Relaxed structures from a DFT study of N on As's site next to Si on Ga's site in GaAs (F-43m)

They can include metastable forms, forms that only their symmetry keeps from distorting, and reference structures, such as a clean host or a free molecule. Many lattices were held, and may come from another functional. Learned potentials proposed many of the starting structures, and made any amorphous part.

A supercell with the defect (31 As, 31 Ga, 1 N and 1 Si atoms, charge -1), relaxed in r2SCAN:
64
Lattice="0 0 -11.3358 11.3362 0 0 0 -11.3362 0" pbc="T T T"
Ga 2.972 -2.972 -11.005
As 4.211 -6.844 -10.107
As 6.843 -4.211 -10.108
As 7.092 -9.896 -9.978
As 9.896 -7.092 -9.978
As 1.412 -9.875 -9.942
As 9.874 -1.414 -9.942
As 1.3 -4.252 -9.797
As 4.253 -1.301 -9.797
Ga 5.651 -8.389 -8.651
Ga 8.389 -5.651 -8.652
Ga 8.473 -11.312 -8.521
Ga 11.312 -8.472 -8.521
Ga 2.791 -5.678 -8.477
Ga 5.679 -2.791 -8.477
Ga 2.793 -11.242 -8.449
Ga 11.244 -2.792 -8.449
As 9.925 -9.925 -7.104
As 4.278 -9.849 -7.104
As 1.422 -7.121 -7.053
As 7.077 -7.077 -7.149
As 9.848 -4.278 -7.106
As 4.237 -4.237 -7.086
As 1.388 -1.388 -7.071
As 7.122 -1.422 -7.053
Ga 8.502 -8.503 -5.706
Ga 0.015 -5.671 -5.658
Ga 5.678 -5.678 -5.702
Ga 2.815 -2.815 -5.662
Ga 5.671 -0.016 -5.657
Ga 11.322 -11.322 -5.634
Ga 2.862 -8.509 -5.624
Ga 8.51 -2.862 -5.624
As 7.104 -9.932 -4.267
As 9.931 -7.105 -4.267
As 1.462 -9.958 -4.215
As 4.324 -7.113 -4.247
As 1.494 -4.277 -4.202
As 7.113 -4.324 -4.248
As 4.277 -1.494 -4.202
As 9.959 -1.463 -4.214
Ga 8.481 -0.054 -2.85
Ga 0.054 -8.48 -2.85
Ga 5.786 -8.47 -2.785
Ga 8.47 -5.787 -2.785
Ga 3.146 -5.557 -2.782
Ga 5.558 -3.146 -2.782
Ga 0.069 -2.866 -2.776
Ga 2.865 -0.068 -2.776
N 4.571 -4.57 -1.842
As 1.492 -6.967 -1.461
As 6.967 -1.492 -1.461
As 9.982 -9.982 -1.447
As 4.26 -9.887 -1.431
As 9.886 -4.26 -1.432
As 7.009 -7.009 -1.291
As 1.574 -1.575 -1.3
Ga 8.508 -8.508 -0.127
Si 4.691 -4.691 -0.13
Ga 5.642 -11.327 -0.011
Ga 2.825 -8.437 -0.038
Ga 11.327 -5.641 -0.011
Ga 8.437 -2.826 -0.039
Ga 0.068 -0.069 -0.014

A supercell with the defect (31 As, 31 Ga, 1 N and 1 Si atoms, charge -1), relaxed in HSE06:
64
Lattice="0 0 -11.3358 11.3362 0 0 0 -11.3362 0" pbc="T T T"
Ga 2.977 -2.977 -11.001
As 4.216 -6.836 -10.115
As 6.835 -4.216 -10.115
As 7.092 -9.895 -9.979
As 9.895 -7.092 -9.979
As 1.412 -9.872 -9.942
As 9.872 -1.413 -9.943
As 1.299 -4.253 -9.798
As 4.253 -1.299 -9.798
Ga 5.654 -8.387 -8.653
Ga 8.386 -5.654 -8.654
Ga 8.471 -11.312 -8.52
Ga 11.312 -8.471 -8.519
Ga 2.792 -5.675 -8.48
Ga 5.676 -2.792 -8.48
Ga 11.241 -2.792 -8.45
Ga 2.792 -11.241 -8.45
As 9.925 -9.925 -7.104
As 4.279 -9.845 -7.107
As 1.422 -7.117 -7.055
As 7.076 -7.076 -7.148
As 9.844 -4.279 -7.109
As 4.234 -4.234 -7.087
As 1.388 -1.389 -7.073
As 7.118 -1.422 -7.055
Ga 8.503 -8.504 -5.705
Ga 0.013 -5.668 -5.658
Ga 5.675 -5.675 -5.702
Ga 2.814 -2.814 -5.661
Ga 5.668 -0.014 -5.657
Ga 11.324 -11.324 -5.633
Ga 2.862 -8.507 -5.625
Ga 8.508 -2.862 -5.625
As 7.103 -9.931 -4.266
As 9.93 -7.105 -4.267
As 1.463 -9.959 -4.215
As 4.325 -7.113 -4.248
As 1.496 -4.28 -4.2
As 7.113 -4.324 -4.248
As 4.279 -1.497 -4.2
As 9.959 -1.463 -4.214
Ga 0.054 -8.48 -2.849
Ga 5.79 -8.466 -2.782
Ga 8.468 -5.789 -2.784
Ga 3.158 -5.555 -2.775
Ga 5.555 -3.158 -2.775
Ga 0.07 -2.867 -2.775
Ga 2.868 -0.07 -2.775
Ga 8.48 -0.054 -2.849
N 4.577 -4.577 -1.838
As 1.495 -6.964 -1.465
As 6.964 -1.495 -1.464
As 9.98 -9.98 -1.447
As 4.262 -9.887 -1.432
As 9.887 -4.262 -1.433
As 7.001 -6.998 -1.284
As 1.575 -1.575 -1.298
Ga 8.504 -8.503 -0.131
Si 4.703 -4.704 -0.128
Ga 5.643 -11.33 -0.012
Ga 2.828 -8.436 -0.04
Ga 11.329 -5.643 -0.012
Ga 8.436 -2.828 -0.041
Ga 0.069 -0.069 -0.012

A supercell with the defect (31 As, 31 Ga, 1 N and 1 Si atoms, charge -1), relaxed in PBEsol:
64
Lattice="0 0 -11.3358 11.3362 0 0 0 -11.3362 0" pbc="T T T"
Ga 2.98 -2.98 -11.013
As 4.216 -6.844 -10.115
As 6.843 -4.216 -10.115
As 7.093 -9.894 -9.981
As 9.894 -7.093 -9.981
As 1.413 -9.873 -9.944
As 9.873 -1.414 -9.945
As 1.302 -4.254 -9.8
As 4.254 -1.302 -9.8
Ga 5.65 -8.39 -8.652
Ga 8.388 -5.651 -8.654
Ga 8.471 -11.313 -8.522
Ga 11.313 -8.47 -8.521
Ga 2.795 -5.68 -8.48
Ga 5.68 -2.794 -8.479
Ga 2.79 -11.244 -8.449
Ga 11.244 -2.79 -8.45
As 9.927 -9.928 -7.107
As 4.278 -9.848 -7.106
As 1.422 -7.121 -7.052
As 7.077 -7.077 -7.149
As 9.846 -4.278 -7.109
As 4.236 -4.236 -7.088
As 1.388 -1.388 -7.069
As 7.122 -1.422 -7.052
Ga 8.503 -8.504 -5.711
Ga 0.011 -5.669 -5.658
Ga 5.677 -5.676 -5.703
Ga 2.816 -2.816 -5.66
Ga 5.669 -0.012 -5.657
Ga 11.322 -11.322 -5.631
Ga 2.862 -8.51 -5.622
Ga 8.512 -2.862 -5.622
As 7.104 -9.925 -4.265
As 9.925 -7.105 -4.266
As 1.463 -9.958 -4.212
As 4.326 -7.113 -4.246
As 1.494 -4.281 -4.2
As 7.113 -4.325 -4.247
As 4.281 -1.495 -4.199
As 9.959 -1.462 -4.212
Ga 0.053 -8.477 -2.849
Ga 5.791 -8.463 -2.779
Ga 8.463 -5.791 -2.78
Ga 3.154 -5.553 -2.778
Ga 5.554 -3.153 -2.778
Ga 0.072 -2.865 -2.776
Ga 2.865 -0.071 -2.776
Ga 8.478 -0.053 -2.849
N 4.573 -4.573 -1.843
As 1.497 -6.963 -1.465
As 6.962 -1.496 -1.464
As 9.977 -9.977 -1.448
As 4.264 -9.888 -1.437
As 9.887 -4.265 -1.437
As 6.98 -6.98 -1.268
As 1.576 -1.576 -1.295
Ga 8.498 -8.498 -0.134
Si 4.704 -4.705 -0.118
Ga 5.644 -11.329 -0.011
Ga 2.829 -8.442 -0.044
Ga 11.33 -5.644 -0.012
Ga 8.442 -2.829 -0.044
Ga 0.068 -0.068 -0.013

A supercell with the defect (31 As, 31 Ga, 1 N and 1 Si atoms, charge -1), relaxed in RPBE:
64
Lattice="0 0 -11.3358 11.3362 0 0 0 -11.3362 0" pbc="T T T"
Ga 3.004 -3.004 -11.012
As 4.227 -6.843 -10.121
As 6.842 -4.226 -10.121
As 7.095 -9.892 -9.985
As 9.892 -7.095 -9.986
As 1.411 -9.87 -9.947
As 9.87 -1.412 -9.947
As 1.299 -4.253 -9.801
As 4.254 -1.299 -9.801
Ga 5.653 -8.386 -8.661
Ga 8.384 -5.653 -8.663
Ga 8.467 -11.31 -8.522
Ga 2.787 -11.24 -8.45
Ga 11.31 -8.467 -8.522
Ga 2.792 -5.686 -8.483
Ga 5.687 -2.791 -8.482
Ga 11.24 -2.787 -8.451
As 9.926 -9.926 -7.107
As 4.284 -9.843 -7.113
As 7.075 -7.075 -7.149
As 9.841 -4.284 -7.117
As 4.234 -4.234 -7.098
As 1.386 -1.387 -7.07
As 1.419 -7.123 -7.047
As 7.123 -1.419 -7.046
Ga 8.5 -8.502 -5.711
Ga 0.003 -5.665 -5.656
Ga 5.671 -5.67 -5.706
Ga 2.816 -2.816 -5.665
Ga 5.664 -0.005 -5.654
Ga 11.319 -11.319 -5.629
Ga 2.863 -8.514 -5.622
Ga 8.516 -2.863 -5.622
As 7.103 -9.918 -4.258
As 9.917 -7.105 -4.258
As 1.465 -9.963 -4.209
As 4.324 -7.114 -4.247
As 1.495 -4.284 -4.202
As 7.115 -4.324 -4.248
As 4.283 -1.496 -4.2
As 9.964 -1.465 -4.209
Ga 0.053 -8.478 -2.849
Ga 5.795 -8.448 -2.768
Ga 8.448 -5.795 -2.769
Ga 3.145 -5.558 -2.775
Ga 5.559 -3.146 -2.775
Ga 0.08 -2.864 -2.773
Ga 2.864 -0.079 -2.773
Ga 8.479 -0.054 -2.85
N 4.587 -4.587 -1.832
As 1.491 -6.963 -1.467
As 6.963 -1.491 -1.468
As 9.98 -9.98 -1.45
As 4.263 -9.887 -1.443
As 9.887 -4.263 -1.444
As 1.592 -1.592 -1.286
As 6.956 -6.956 -1.234
Ga 8.496 -8.495 -0.146
Si 4.725 -4.725 -0.107
Ga 5.641 -11.327 -0.014
Ga 2.829 -8.442 -0.048
Ga 11.327 -5.641 -0.014
Ga 8.443 -2.829 -0.049
Ga 0.076 -0.075 -0.017
